AlAuNb (Cmcm) by r²SCAN+D3(BJ)-ATM -> V/N 17 Å3/atom
ordered Ga0.4Al0.6As0.6Sb0.4 (Imm2), biaxially strained by +1.5% in the (001) plane by MACE-MPA-0+D3(BJ) (machine-learned potential) -> V/N 25 Å3/atom